With transition-state theory on r2SCAN+rVV10, we obtain for HfCl4 adsorbed on a full inhibitor layer of acetone (bound by acetone → C3H5O* + ½ H2; 4.4 per nm²), less one molecule per cell, on bare Ru(0001) slab (1.57 nm² cell) (remark: not checked against measurements; with estimated vibrations) an Arrhenius activation energy Ea,des for desorption of the intact molecule, T = 250 °C of 1.32 eV, a log10(ν_des / s⁻¹) for desorption of the intact molecule at 250 °C of 17.6, a log10 of the rate coefficient for molecular desorption in s⁻¹ at 150 °C of 1.8, a log10 of the rate coefficient for molecular desorption in s⁻¹ at 250 °C of 4.9 and a log10 of the rate coefficient for molecular desorption in s⁻¹ at 350 °C of 6.9.
With transition-state theory on HSE06-D3(BJ)//r2SCAN+rVV10, we obtain for bis(ethylcyclopentadienyl)ruthenium adsorbed on a full inhibitor layer of (dimethylamino)dimethyl(3,3,3-trifluoropropyl)silane (bound by SiMe2(C2H4CF3)(NMe2) + H* → SiC5H10F3* + C2H7N; 2.1 per nm²), less one molecule per cell, on amorphous SiO2 with 4.1 OH per 100 Å² of surface (1.45 nm² cell) (remark: not checked against measurements; one patch of a glass that a learned potential made; the slab has a lower form; with estimated vibrations) an Arrhenius activation energy Ea,des for desorption of the intact molecule, T = 250 °C of 1.09 eV, a log10 of the rate coefficient for molecular desorption in s⁻¹ at 150 °C of 5.3, a log10 of the rate coefficient for molecular desorption in s⁻¹ at 250 °C of 7.8 and a log10 of the rate coefficient for molecular desorption in s⁻¹ at 350 °C of 9.4.
With transition-state theory on r2SCAN+rVV10, we obtain for tricarbonyl(cycloheptatriene)molybdenum adsorbed on amorphous WO3 surface bearing 4.1 OH groups per square nanometer, a model of the native oxide on W metal (1.46 nm² cell) (remark: not checked against measurements; one patch of a glass that a learned potential made) an Arrhenius activation energy Ea,des for desorption of the intact molecule, T = 250 °C of 0.84 eV, a log10(ν_des / s⁻¹) for desorption of the intact molecule at 250 °C of 18.2, a log10 of the rate coefficient for molecular desorption in s⁻¹ at 150 °C of 8.2, a log10 of the rate coefficient for molecular desorption in s⁻¹ at 250 °C of 10.1, a log10 of the rate coefficient for molecular desorption in s⁻¹ at 350 °C of 11.4 and a log10 of the rate coefficient for molecular desorption in s⁻¹ at 450 °C of 12.3.
Calculations on HfCl4 adsorbed on a full inhibitor layer of diethyl disulfide (bound by Et2S2 → 2 C2H5S*; 2.7 per nm²) on bare Cu(111) slab (1.48 nm² cell) with transition-state theory on r2SCAN+rVV10 (remark: not checked against measurements; with estimated vibrations) yield an Arrhenius activation energy Ea,des for desorption of the intact molecule, T = 250 °C of 0.73 eV, a log10(ν_des / s⁻¹) for desorption of the intact molecule at 250 °C of 16.8, a log10 of the rate coefficient for molecular desorption in s⁻¹ at 150 °C of 8.2, a log10 of the rate coefficient for molecular desorption in s⁻¹ at 250 °C of 9.8 and a log10 of the rate coefficient for molecular desorption in s⁻¹ at 350 °C of 11.0.